{"compound": "In2TeS4", "space_group": "C2/m", "method": "r2SCAN+D4", "remark": "doubtful: it includes the strain energy of another functional's geometry", "ΔH_mix relative to In2Te5 (C2/m) and In2S5 (C2/m) [meV per atom]": -145.2}